1. Ta9Zn2Pd25 (Immm), middle pair: r2SCAN+SOC (remark: doubtful: it includes the strain energy of another functional's geometry) pair binding energy (negative = bound) 0.053 eV